Formula  Space group  System  Functional  Remark  Result
the gas-phase dissociation TaCl3(NH2) → TaCl2(NH2) + Cl  -  -  ωB97M-V//ωB97X-D3(BJ)  not checked against measurements; a ground state's spin is unsure; spin-contaminated  bond cleavage energy at 0 K 4.41 eV
(2×1)-reconstructed Si0.5Ge0.5(100) with each dimer atom capped by one H  -  SiH2Cl2 adsorbed, slab cell with a surface area of 1.22 nm²  r²SCAN+rVV10  not checked against measurements; one random arrangement of the alloy  molecular adsorption energy (negative if bound) -0.30 eV
zinc-blende GaAs  F-43m  interstitial Cr  r2SCAN  a lower state may be missing  unpaired-electron count n_unp at a net charge of +1 5; on-site magnetic moment of Cr in the +1 charge state, integrated over the PAW sphere 3.58 Bohr magnetons
a-WO3 surface (4.1 OH nm⁻²) representing the native oxide of tungsten  -  reaction MoCl5 → MoCl4* + Cl* at a full inhibitor layer of butanethiol (bound by BuSH + OH* → C4H9S* + H2O; 4.1 per nm²), cell footprint 1.46 nm², gas pressure set to 10 Pa  transition-state theory on optB88-vdW//r²SCAN+rVV10  not checked against measurements; from a constrained structure, not a true saddle; one patch of a glass that a learned potential made; with estimated vibrations  log10 of the rate constant from the adsorbed state in s⁻¹ at 400 °C 12.9
oxygen vacancy (V_O) in amorphous indium gallium zinc oxide with In:Ga:Zn = 2:3:1  -  average over sites  HISS + transition-state theory with r²SCAN prefactors  a learned potential made the glass; not checked against measurements  log10 of the vacancy hop rate (s⁻¹), lowest-barrier hop, charge state +2, 100 °C 3.9; log10 of the vacancy hop rate (s⁻¹), lowest-barrier hop, charge state +2, 250 °C 6.5; log10 of the vacancy hop rate (s⁻¹), lowest-barrier hop, charge state +2, 400 °C 7.8
CHNH* dissociation to CNH* + H* on the NiAl(110) surface exposing both Al and Ni  -  -  r²SCAN+rVV10//rev-vdW-DF2  not checked against measurements  ΔE_r (each adsorbed species calculated separately) 0.16 eV
gaseous PHCl2  -  name: dichlorophosphine  ωB97M-V//ωB97X-D3(BJ)  not checked against measurements  adiabatic ionization energy 9.64 eV; AEA 1.25 eV; anion VDE 3.75 eV
M-phase (P21/c) Hf0.5Zr0.5O2 (010) film with 6 layers of metal ions and vacuum on both sides  -  alternating Hf/Zr layers, coverage of 2 H2O per 27 Å² surface cell on each side  HSE06 on r²SCAN+rVV10 geometries  this method missed its lab check; sensitive to the arrangement of H; the k-mesh can miss a band edge  ionisation energy from the bulk band edge (mean of both faces) 6.74 eV
polar Pca2₁ phase of ZrO2 with 6.25 cat.% Si  -  on a (001) polar-phase template at +1% epitaxial strain, in its own energetically favored orientation, one Zr30Si2O64 quasirandom configuration  r²SCAN+rVV10  not checked against measurements; the best-oriented polar phase is strongly distorted  shortest edge length of the pseudo-cubic unit cell 5.020 angstrom; intermediate pseudocubic lattice parameter 5.099 angstrom; longest edge of the pseudocubic cell 5.359 angstrom
cristobalite-like GeSe2  I-42d  In-for-Ge substitution  HSE06  -  nearest-neighbor In-Se distance (charge state +1) 2.51 angstrom; Δr(In) from the lattice site, q = +1 0.19 angstrom; nearest-neighbor In-Se distance (charge state 0) 2.55 angstrom; Δr(In) from the lattice site, q = 0 0.07 angstrom; nearest-neighbor In-Se distance (charge state -1) 2.57 angstrom; Δr(In) from the lattice site, q = -1 0.02 angstrom
amorphous InGaZnO4 generated with a cooling rate of 270 K/ps  -  H atom (of a hydroxyl; nearest O at 0.967 and 2.42 Å; its O has Zn at 1.95 Å (which has 4 O), Zn at 2.24 Å (5 O), In at 2.25 Å (6 O)) at interstitial H (charge -1; as a hydroxyl; nearest metals Zn at 2.4 Å, Zn at 2.4 Å, In at 2.5 Å, Ga at 2.6 Å and In at 2.6 Å)  r2SCAN  such values missed their lab check, which had only other elements; a learned potential made the glass; metals trap two of the electrons, and in HSE06 such forms are almost never as stable as charge +1  C_Q(²H) 0.294 MHz; EFG asymmetry parameter η 0.02
dissociation of [Fe(NH2OH)(H2O)5]³⁺ into [Fe(NH2O)(H2O)5]²⁺ and H⁺ in water  -  ligand, in any protonation state: hydroxylamine  ωB97M-V/SMD//B3LYP-D4 with no outer waters and a literature proton hydration energy  this method missed its lab check; the method's mean absolute error on like measurements is 4.1 log units; a ligand is largely a radical, so the oxidation state is only formal  −log₁₀ K_a (T = 25 °C) -12.1; Δ_rG° at 25 °C -69.1 kJ mol⁻¹
single Mg atom on freestanding pristine monolayer SnS2 in the 1T phase  -  -  rev-vdW-DF2 on r²SCAN+rVV10 geometries  not checked against measurements; may not be converged  energy barrier for passing through the monolayer from the landing site 2.88 eV
reaction Ir(cod)(Cp)* → Ir(cyclo[CCH2CH2CHCHCH2CH2CH])(Cp)* + H* on Ir(211)  -  cod: 1,5-cyclooctadiene  r²SCAN+rVV10//rev-vdW-DF2  the same calculation in rev-vdW-DF2 missed its lab check  activation energy from the adsorbed reactant 0.30 eV; transition-state energy relative to the gas-phase reactant -2.32 eV
a-InGaO (In:Ga = 1:2)  -  O atom (bonded to 2 In and 1 Ga at 1.94 to 2.13 Å), no defects, quench #1  r2SCAN  such values missed their lab check; a learned potential made the glass  ¹⁷O quadrupolar coupling constant C_Q 5.14 MHz; EFG asymmetry parameter η 0.73
interstitial H in amorphous Ga-Zn oxide (Ga:Zn = 2:1)  -  charge +1, as a hydroxyl whose O is bonded to Ga at 1.83 Å, Zn at 1.95 Å, with the next O 1.53 Å from H  r2SCAN  a learned potential made the glass; this method's wavenumbers just missed their lab check  O-H stretching frequency in the harmonic approximation 2764 cm⁻¹; d(O–H) 1.012 angstrom; net atomic charge of H from Bader analysis 0.63 e